DFT-r2SCAN gives Ge substituting for W (GeW) in W2C (P-31m, No. 162) (rich limits set by the pure elements or spontaneous vacancies, ignoring other compounds) (remark: not checked against measurements) a solution energy of Ge under W-rich conditions, relative to bulk Ge of 3.05 eV and a solution energy of Ge under C-rich conditions, relative to bulk Ge of 3.01 eV.
r2SCAN+rVV10 gives N adatom on F-terminated Si(111) (one F per top-layer Si atom) (coverage 0.87 per nm²) (remark: not checked against measurements; an idealized termination) an energy of adsorption, negative when adsorption is favorable of -4.33 eV and an adsorption energy with respect to 1/2 N2(g) of 0.46 eV.
r2SCAN ΔSCF on r2SCAN+rVV10 geometries predicts that an O atom (bonded to C, and to La of the surface; accepting an H bond from O) of intact adsorbed HCOOH on hydroxylated (0001) slab of hexagonal La2O3 (OH coverage: 10.0 nm⁻²) (coverage 0.83 per nm²) (remark: its lab check passed, but had no case like this; one of several forms of this termination; the surface is metastable, as it has a lower form; the substrate's O line converged slowly; at best metastable, as a reacted form is lower; a bond of the surface opens) has a ΔBE_initial(O 1s) vs. substrate peak of 0.85 eV.
DD-PBE0 on HSE06 geometries predicts that Mn on Si's site in Si2N2O (Cmc21) (charge -1, spin 2, about C1 symmetry, nucleus: Si with 1 O at 1.64 Å and 3 N at 1.68 to 1.74 Å, 3.16 Å from the atom with the most spin) has a spin-up minus spin-down electron count in the atom's Voronoi cell of 0.009 electrons.
DFT-r2SCAN gives a Zn atom (with a share of the trapped electrons; neighbours O at 1.97, 2.00 and 2.05 Å; nearest metal In at 2.55 Å; 1.98 Å from the defect) at an O vacancy with one H 4.0 Å away (charge -1; as H on metal; the missing O was bonded to 4 Zn; the metals nearest to the vacant site are In at 1.9 Å, Zn at 2.0 Å, Zn at 2.0 Å, Zn at 2.0 Å and In at 3.2 Å) in amorphous In-Zn mixed oxide with a molar In-to-Zn ratio of 1:5 (remark: such values missed their lab check; a learned potential made the glass; it may ionize in a larger cell; metals trap two of the electrons, and in HSE06 such forms are almost never as stable as charge +1) a nuclear quadrupole coupling constant C_Q of ⁶⁷Zn of 19.7 MHz and a quadrupolar asymmetry parameter ηQ of 0.32.
DD-PBE0 + transition-state theory with r2SCAN prefactors gives oxygen vacancy in amorphous indium–gallium oxide (In:Ga atomic ratio 1:5) (mean over sites) (remark: a learned potential made the glass; not checked against measurements; only 16 of 32 sites gave a value; in r2SCAN it would probably ionise first at most sites; a larger cell would probably lower r2SCAN's barrier at most sites) a log₁₀ Γv (Γv in s⁻¹), minimum-barrier vacancy hop, charge 0, T = 100 °C of -15.4 and a log₁₀ Γv (Γv in s⁻¹), minimum-barrier vacancy hop, charge 0, T = 400 °C of -2.2.
DFT-r2SCAN predicts that a Ga atom (bonded to 5 O at 1.82 to 2.07 Å) in a-In–Ga–Zn–O with cation ratio In:Ga:Zn = 3:2:1 (defect-free, quenched sample 8) (remark: such values missed their lab check; a learned potential made the glass) has a ⁷¹Ga QCC (C_Q) of -17.4 MHz and a quadrupolar asymmetry parameter ηQ of 0.42.
DFT-r2SCAN gives Ag on Li's site in ferroelectric LiTaO3 (R3c) (remark: the spin is unsure) an on-site magnetic moment of Ag in the +2 charge state, integrated over the PAW sphere of 0.71 μ_B and an on-site magnetic moment of Ag in the +1 charge state, integrated over the PAW sphere of 0.44 μ_B.
HISS predicts that O at an interstitial site (O_i) in wurtzite AlN (P6_3mc, No. 186) (net spin 1 μB at charge -1 and 0 μB at charge -2, in a metastable form at charge -2) (remark: one charge is never the lowest (negative U); one vibration describes it poorly; such values missed their lab check) has a Huang–Rhys factor for lattice relaxation after the charge-state change -2 → -1, evaluated in charge state -1 of 36, an effective mode energy in charge state -1, one-dimensional -1/-2 configuration coordinate of 44 meV, a Huang–Rhys factor for lattice relaxation after the charge-state change -1 → -2, evaluated in charge state -2 of 39, an effective mode energy in charge state -2, one-dimensional -1/-2 configuration coordinate of 47 meV, an emission bandwidth at 0 K for electron capture by a center of charge -1 of 0.67 eV and an emission linewidth at 0 K for hole capture by the -2 charge state of 0.52 eV.
r2SCAN on HSE06 geometries predicts that Pd substituting for Ga (PdGa) in 3C-GaP (charge 0, spin 3/2, about Td symmetry, nucleus: Pd with 4 P at 2.36 Å, part of the defect and with the most spin) (remark: the ground state is unsure) has a spin-up minus spin-down electron count in the atom's Voronoi cell of 0.869 electrons.
DFT-r2SCAN predicts that a Ga atom (bonded to 5 O at 1.86 to 2.06 Å) in amorphous In-Ga mixed oxide with a molar In-to-Ga ratio of 2:1 (defect-free, quenched sample 3) (remark: such values missed their lab check; a learned potential made the glass) has a ⁷¹Ga QCC (C_Q) of 25.8 MHz and a quadrupolar asymmetry parameter ηQ of 0.53.
r2SCAN molecular dynamics predicts that the recoil ejection of Hf from the surface of reconstructed clean monoclinic HfO2(001) after O → 2 Br replacement at a density of 0.9 per nm² (kick along the outward normal to the Hf atom, which has 5 Hf-O and 1 Hf-Br bonds to the surface and lies 1.92 Å below the highest atom, 1.06 nm² cell at 0 K, one trajectory after a recoil of 14.96 eV, the departing fragment being the kicked atoms with any ligands that hung on them, less any that have broken away) (remark: may be off, as the trajectory didn't conserve energy well) has a highest inward force on the departing fragment of 7.08 eV/Å and an upward displacement of the departing fragment at the peak retarding force of 2.49 angstrom.
HISS predicts that Be substituting for Al (BeAl) in alpha-Al2O3 (net spin 1 μB at charge 0 and 0 μB at charge -1) (remark: such values missed their lab check) has an Eem for electron capture at q = 0 (vertical, if radiative) of 6.04 eV, a vertical optical ionization energy, electron to the conduction band, initial charge state -1 of 9.29 eV, an Eem^vert (h⁺ capture, initial q = -1) of 0.16 eV and a vertical photoionisation energy for hole release from charge state 0 of 3.41 eV.
rev-vdW-DF2 gives the band of the bend of OH bonded to two Zn (mixed with the bend of OH bonded to Ga; the higher in wavenumber of 2 such; one mode per cell) at the reacting site before the step O-H* + O-SiH2(NEt2)* → (O)2SiH2* + HNEt2 (earlier: SiH2(NEt2)2 binds at O-H and loses NEt2 as HNEt2) on amorphous InGaZnO4 surface model (OH coverage = 6.9 nm⁻²) (1.2 nm² cell) (remark: not checked against measurements; one small patch, and a learned potential made the glass) an out-of-plane IR intensity per cell of 1.2 km/mol.
rev-vdW-DF2 gives adsorbed CHC on Rh(211) with preadsorbed O at 19.7 atoms/nm² (1.07 nm² cell) (remark: the surface itself rearranges; the layer rearranges into a higher form than its reference, and a lower one may exist; an adsorbed state may be short-lived; may include a further rebuilding of the surface) a total net Bader charge summed over the adsorbate atoms of -0.25 e, a ΔWF on adsorption of -0.12 eV and a highest harmonic wavenumber of the adsorbate of 3002 cm^-1.
r2SCAN ΔSCF on r2SCAN+rVV10 geometries predicts that a surface Si atom (bonded to 3 Co and Si, and to Si of the adsorbate; level with the adsorbate-free surface's top heavy atom) beside reacted SiI4 (split into I2Si (on Co and Si) and 2 × I (on Co and Si)) on CoSi2(111) (bare, Si-Co-Si termination) (coverage 0.91 per nm²) (remark: its lab check passed, but had no case like this; other products may be lower) has an EB(Si 2p3/2) (EF = 0, calibrated to one experimental line) of 99.10 eV, an EB(Si 2p3/2) − EB(substrate Si 2p3/2) of -0.29 eV, a ΔBE_initial(Si 2p3/2) vs. substrate peak of -0.15 eV and a screening component of the substrate-referenced silicon 2p3/2 binding-energy shift of -0.14 eV.
DFT-HSE06 predicts that Hg substituting for Ti (HgTi) in antiferrodistortive SrTiO3 (net spin 0 μB at charge +2 and 1 μB at charge +1) (remark: one charge is never the lowest (negative U); depends on the cell's size; may include a distortion of the host itself; such barriers missed their lab check, and real ones can be far lower) has a ΔEb for electron capture, q = +2 (classical, from potential energy curves along the configuration coordinate) of 0.17 eV, a Marcus barrier for conduction-band electron capture by the +2 charge state of 0.23 eV, an Eb,p (classical, CC diagram, q = +1 before capture) of 0.00 eV and a ΔEb for h⁺ capture (Marcus), initial charge state +1 of 0.00 eV.
r2SCAN on HSE06 geometries predicts that Y substituting for Zr (YZr) in zircon (ZrSiO4) (charge 0, spin 1/2, about C1 symmetry, nucleus: O with 1 Si at 1.64 Å and 2 Zr at 2.16 to 2.28 Å, 2.69 Å from the atom with the most spin) (remark: the defect's images may have set the spin's place; in a test radical the isotropic part was over 25% off the all-electron value) has a ¹⁷O Fermi contact term of -5.30 MHz and an electron–nuclear dipolar coupling constant T for ¹⁷O (A∥ = A_iso + 2T) of -2.98 MHz.
DFT-HSE06 gives wurtzite GaN with 12.5% Ca and 12.5% Ge on the cation sublattice (stress-free, one quasi-random Ga36Ca6Ge6N48 cell) (remark: not checked against measurements) a thickness coupling coefficient kt² of 2.3 %.
RPBE//rev-vdW-DF2 gives the reaction TiCpCl3* → TiCpCl2* + Cl* on Al-terminated Al3Ti(110) precovered with 17.1 Al per nm² (1.4 nm² cell) (remark: the path may rise further; only an estimate, as no saddle converged) an Ea from the adsorbed reactant of 0.35 eV and a transition-state energy relative to the gas-phase reactant of 0.40 eV.
r2SCAN ΔSCF on r2SCAN+rVV10 geometries predicts that a surface O atom (bonded to H and Zn; accepting an H bond from O; 0.6 Å above the adsorbate-free surface's top heavy atom) beside reacted B2H6 (rearranged) on hydroxylated (0001) surface of wurtzite ZnO with 5.6 bridging OH groups per nm² (coverage 0.92 per nm²) (remark: its lab check passed, but had no case like this; the slab has an unscreened polarization field; the slab's own field lowers the top's lines by roughly 0.2 eV against the substrate's; other products may be lower) has a binding energy Eb of the oxygen 1s level with respect to the vacuum level of the surface without adsorbates (calibrated to one measured line) of 534.39 eV, an EB(O 1s) − EB(substrate O 1s) of 1.11 eV and a ΔBE_initial(O 1s) vs. substrate peak of -0.30 eV.
r2SCAN+rVV10//rev-vdW-DF2 gives the surface reaction N2H4(ads) → 2 NH2(ads) on Mo(110) with CO preadsorbed at a coverage of 12.5 nm⁻² (1.12 nm² cell) (remark: not checked against measurements) a reaction energy for separately adsorbed reactants and products of -1.79 eV.
BEEF-vdW on rescaled rev-vdW-DF2 geometries gives Sc in place of one Ti atom 2.2 Å below the Ti(0001) surface (remark: the same calculation in rev-vdW-DF2 missed its lab check on pure metals; magnetic, but relaxed without spin) a substitution energy of Sc for Ti relative to bulk Sc and bulk Ti of 0.33 eV and an energy of segregation from the corresponding site 4.5 Å deep to this site (negative if favorable) of 0.13 eV.
DFT-r2SCAN predicts that a freestanding (101) thin film (t = 1.76 nm) of Ta2Si (I4/mcm, No. 140) (27 atomic layers, both faces Ta-terminated and cut 0.34 Å above the next Si layer, 300 K, current along [1-1-1], by projection on atomic spheres) has a proportion of the total ballistic conductance G_bal in atomic plane 25 from the top (a plane of tantalum) of 7.4 %, a proportion of the total ballistic conductance G_bal in atomic plane 26 from the top (a plane of silicon) of 1.0 % and a proportion of the total ballistic conductance G_bal in atomic plane 27 from the top (a plane of tantalum) of 9.3 %.
DFT-r2SCAN gives Bi diffusion along the coincidence interface of Cu(111) with Si-terminated 3C-SiC(111) (matched at 13:9 surface cells, rotated by 13.9°, SiC strained by -1.4% and -1.4%) (remark: this method missed its lab check; an idealized interface) a ΔE_seg (reference: most stable solute site in bulk Cu, negative = segregation favored) of -0.65 eV.
r2SCAN + T-matrix and Boltzmann transport predicts that Sr substituting for In (SrIn) in ZB InP (charge -1, no free-carrier scattering) (remark: this method missed its lab check on dopants that give free carriers; the defect's scattering is probably a little low) has a number density of defects degrading the 300 K lattice thermal conductivity by 10% of 7.1e+17 per cm³ and a number density of defects degrading the 300 K lattice thermal conductivity by 50% of 2.3e+19 per cm³.
DLPNO-CCSD(T)/CBS//B3LYP-D4 plus ωB97M-V/SMD solvation predicts that breaking of the Si-Si bond in SiH2(NH2)-SiH3 by HF in water (silicon-rich nitride modelled as a cluster) (3 further explicit waters, etchant at 1 mol/L, an alternative to the lowest path found, associative path) (remark: this method missed its lab check; rough, as a constrained structure stands in for a saddle) has a Gibbs free energy barrier at 25 °C (largest rise from the reactants or any preceding minimum) of 111.7 kJ mol⁻¹.
optB88-vdW//rev-vdW-DF2 predicts that c-CCHCH(O)CHCH/Ir(100) (remark: the same calculation in rev-vdW-DF2 missed its lab check) has an E_form (ref. H2O(g), CH4(g), H2(g)) of 5.01 eV.
DFT-r2SCAN gives an In atom (bonded to 5 O; 2.20 Å from the defect) at an O vacancy (charge +2; the missing O was bonded to 1 In and 2 Zn; nearest metals Zn at 2.2 Å, In at 2.2 Å, Zn at 2.2 Å, Zn at 2.5 Å and Zn at 2.8 Å) in amorphous In-Zn mixed oxide with a molar In-to-Zn ratio of 1:3 (remark: such values missed their lab check, which had only other elements; a learned potential made the glass) a nuclear quadrupole interaction constant C_Q(¹¹⁵In) of -220 MHz and a quadrupolar asymmetry parameter ηQ of 0.42.
DFT-r2SCAN predicts that the 36 Ga atoms in a-In–Ga–Zn–O with cation ratio In:Ga:Zn = 2:3:1 (defect-free, quenched sample 4) (remark: such values missed their lab check; a learned potential made the glass) has a site-averaged absolute value of C_Q for ⁷¹Ga (all Ga sites) of 13.6 MHz, a ⟨abs(C_Q)⟩ of ⁷¹Ga over the 24 sites with 4 Ga–O bonds each of 13.7 MHz and a ⟨abs(C_Q)⟩ of ⁷¹Ga over the 10 sites with 5 Ga–O bonds each of 13.7 MHz.
r2SCAN on HSE06 geometries gives Al on Sn's site next to Zn on Sn's site in rutile SnO2 (P42/mnm) (charge -2, spin 1/2, about Cs symmetry, nucleus: Zn with 5 O at 2.04 to 2.10 Å, part of the defect, 2.35 Å from the atom with the most spin) (remark: the isotropic part lacks core polarization) an isotropic hyperfine coupling constant of ⁶⁷Zn of -4.47 MHz and a ⁶⁷Zn anisotropic hyperfine constant b (A∥ = a + 2b) of -0.18 MHz.
DFT-r2SCAN predicts that Bi on Ti's site in TiSi (Pnma) (remark: not checked against measurements) has a dissolution energy of Bi with elemental bulk Bi and Ti as reference states of 6.15 eV.